Within PET-OMat-S (machine-learned potential), Bi8PdPt3 [R-3, #148] is found to have a lowest zone-center optical phonon frequency (negative if imaginary) of 16.60 cm⁻¹. DyLaCdZn [F-43m] was studied in SevenNet-l3i5 (machine-learned potential), where its lowest zone-center optical phonon frequency (negative if imaginary) equals 70.72 cm⁻¹. Within r2SCAN, NbYO4 [P2_1, #4] is found to have a lowest zone-center optical phonon frequency (negative if imaginary) of 100.2 cm⁻¹. Within PET-OMAD-S+D3(BJ) (machine-learned potential), ordered Mg0.5Hg0.5I2 [P2_1/m, #11] is found to have a lowest zone-center optical phonon frequency (negative if imaginary) of 17.23 cm⁻¹. Within PBEsol, LuYLa2O6 [P3m1, #156] is found to have a lowest zone-center optical phonon frequency (negative if imaginary) of 64.01 cm⁻¹, a mean high-frequency relative permittivity of 4.740, a n_avg (long-wavelength limit, mean over directions) of 2.177 and a double refraction (n_e − n_o) of -0.037. Within SevenNet-l3i5 (machine-learned potential), CuRhF8 [Imm2, #44] is found to have a lowest zone-center optical phonon frequency (negative if imaginary) of 53.66 cm⁻¹. AlInO3 [R3c, #161] was studied in LDA, where its lowest zone-center optical phonon frequency (negative if imaginary) equals 150.0 cm⁻¹ and its mean high-frequency relative permittivity equals 4.132. Within PBEsol, ordered Sc0.6In0.2Al0.2N [I4mm, #107] (remark: doubtful) is found to have a lowest zone-center optical phonon frequency (negative if imaginary) of -78.94 cm⁻¹. Within PBEsol, TiCrN2 [P4/mmm] is found to have a lowest zone-center optical phonon frequency (negative if imaginary) of 147.2 cm⁻¹. Within MACE-MPA-0 (machine-learned potential), Ta2HfC3 [Immm, #71] is found to have a lowest zone-center optical phonon frequency (negative if imaginary) of 109.9 cm⁻¹. Pd2PbAs2 [P4/nmm, #129] was studied in PET-MAD-S 1.6 (machine-learned potential), where its lowest zone-center optical phonon frequency (negative if imaginary) equals -41.07 cm⁻¹. CdCuGe [Ima2] was studied in PET-MAD-S 1.6 (machine-learned potential), where its lowest zone-center optical phonon frequency (negative if imaginary) equals 70.43 cm⁻¹. GaAlAsBi [R3m, #160] was studied in PET-OMAD-S (machine-learned potential), where its lowest zone-center optical phonon frequency (negative if imaginary) equals 45.31 cm⁻¹. Ca4PAsI2 [C2/m, #12] was studied in PET-MAD-S 1.6 (machine-learned potential), where its lowest zone-center optical phonon frequency (negative if imaginary) equals 57.07 cm⁻¹. ordered Ga0.5Al0.5As0.5Sb0.5 [R3m, #160] was studied in PBEsol, where its lowest zone-center optical phonon frequency (negative if imaginary) equals 52.90 cm⁻¹. ScCuTe2 [P3m1] was studied in MACE-MPA-0 (machine-learned potential), where its lowest zone-center optical phonon frequency (negative if imaginary) equals 68.05 cm⁻¹. Ti2N2O [Cmc21] was studied in MACE-MPA-0 (machine-learned potential), where its lowest zone-center optical phonon frequency (negative if imaginary) equals 79.57 cm⁻¹. ordered Ga0.8Al0.2As [I-4, #82] was studied in PBEsol, where its lowest zone-center optical phonon frequency (negative if imaginary) equals 85.58 cm⁻¹. Within PBEsol, ordered Sc0.5In0.5N [P3m1, #156] is found to have a lowest zone-center optical phonon frequency (negative if imaginary) of 121.5 cm⁻¹ and a mean high-frequency relative permittivity of 6.931. Within SevenNet-l3i5 (machine-learned potential), In3P2As [I-4m2, #119] is found to have a lowest zone-center optical phonon frequency (negative if imaginary) of 62.35 cm⁻¹. Within PET-OMat-S+D3(BJ) (machine-learned potential), BiSbSeTe2 [C2/m, #12] is found to have a lowest zone-center optical phonon frequency (negative if imaginary) of 42.44 cm⁻¹. Al5P4As [R3m] was studied in LDA, where its lowest zone-center optical phonon frequency (negative if imaginary) equals 61.22 cm⁻¹. Within MACE-MPA-0 (machine-learned potential), ordered AlP0.25As0.75 [Cm, #8] is found to have a lowest zone-center optical phonon frequency (negative if imaginary) of 84.73 cm⁻¹. Within PET-OMat-S (machine-learned potential), CoRh [P6_3/mmc, #194] is found to have a lowest zone-center optical phonon frequency (negative if imaginary) of 95.84 cm⁻¹. Within PET-MAD-S 1.6 (machine-learned potential), ZnCuAgPt [Pmm2, #25] is found to have a lowest zone-center optical phonon frequency (negative if imaginary) of 66.30 cm⁻¹. Within PET-OMat-S (machine-learned potential), ZnSrBaAs2 [P3m1, #156] is found to have a lowest zone-center optical phonon frequency (negative if imaginary) of 57.78 cm⁻¹. MnCdSe2 [R3m, #160] was studied in MACE-MPA-0+D3(BJ) (machine-learned potential), where its lowest zone-center optical phonon frequency (negative if imaginary) equals 29.90 cm⁻¹. Within PET-OMat-S (machine-learned potential), Hf4CN3 [C2/m] is found to have a lowest zone-center optical phonon frequency (negative if imaginary) of 111.0 cm⁻¹. AgYSe2 [P3m1, #156] was studied in LDA, where its lowest zone-center optical phonon frequency (negative if imaginary) equals 68.15 cm⁻¹. VHfO4 [P-42_1m, #113] was studied in MACE-MPA-0 (machine-learned potential), where its lowest zone-center optical phonon frequency (negative if imaginary) equals 83.04 cm⁻¹. Mo5Ti2 [C2/m, #12] was studied in EAM (force field), where its lowest zone-center optical phonon frequency (negative if imaginary) equals 133.8 cm⁻¹. Within PET-OMat-S (machine-learned potential), CuAuSb [Pmm2, #25] is found to have a lowest zone-center optical phonon frequency (negative if imaginary) of 17.28 cm⁻¹.